Compound, Space group, Method, Volume [Å³ per atom]
Y2Se3, Fddd, r²SCAN, 29